DFT results

| Formula | Symmetry | Case | Functional | Result | experimental value |
|---|---|---|---|---|---|
| CuCsCl<sub>2</sub> | I4/mcm, #140 | - | r2SCAN+rVV10 | calculated electronic band gap 3.10 eV | - |
| Li3Fe3Mo2O12 | I-4m2 | - | r2SCAN+U | ρ<sub>calc</sub> 4.45 g/cm3; formation energy with respect to competing phases 141 meV/atom; DOS at the Fermi level 0.07 per eV per atom | - |
| NbNiBa<sub>2</sub>O<sub>6</sub> | R-3m, #166 | - | r2SCAN | volume 13.9 Å³/atom | - |
| IrF<sub>6</sub> | R-3, #148 | - | r2SCAN | ρ<sub>calc</sub> 5.04 g/cm3; formation energy with respect to competing phases -492 meV/atom; atomisation energy per atom 3.41 eV atom⁻¹ | IrF6 (phase not stated): density = 4.82 g/cm³ |
| NaNi2O4 | C2/m | - | r2SCAN | enthalpy of formation -1.23 eV atom⁻¹ | - |
| FeOF | Cm, #8 | transition: Curie | r2SCAN linear response, mean field | MFA Curie temperature from linear-response J<sub>ij</sub> 1042 K | - |
| Si<sub>2</sub>O<sub>5</sub>H<sub>2</sub> | Ccc2, #37 | - | r2SCAN | enthalpy of formation -2.33 eV atom⁻¹ | Si2O5H2 (phase not stated): formation enthalpy = -499.2 kcal/mol (298 K) |
| MgZrSi | P4/nmm | - | r2SCAN | ρ<sub>calc</sub> 4.29 g/cm3; formation energy with respect to competing phases 142 meV/atom; atomisation energy per atom 4.53 eV atom⁻¹; DOS at the Fermi level 0.37 per eV per atom | - |
| H<sub>6</sub>O<sub>2</sub>KAl<sub>3</sub>F<sub>12</sub> | R-3m, #166 | - | r2SCAN+rVV10 | ρ<sub>calc</sub> 2.12 g/cm3; formation energy with respect to competing phases 29 meV/atom; atomisation energy per atom 4.54 eV atom⁻¹ | - |
| LiRhPtGa | F-43m | - | r2SCAN | enthalpy of formation -0.73 eV atom⁻¹ | - |
| LiAsF<sub>6</sub> | R-3m, #166 | - | r2SCAN | enthalpy of formation -2.48 eV atom⁻¹ | - |
| V3CAs | Pnma | no spin | r2SCAN | enthalpy of formation -0.59 eV atom⁻¹ | - |
| AgSe2Br6 | P-1 | - | r2SCAN+rVV10 | volume 30.3 Å³/atom | - |
| ordered BaAs<sub>0.5</sub>P<sub>2.5</sub> | Cm, #8 | - | HSE06 | calculated minimum vertical gap between the valence and conduction bands 1.22 eV | - |
| AuCsI<sub>2</sub>Cl | I4/mmm, #139 | - | r2SCAN | magnetic moment 0.00 Bohr magnetons per atom | - |
| Co2VN3 | Cmc21 | - | r2SCAN | magnetic moment 0.00 Bohr magnetons per atom | - |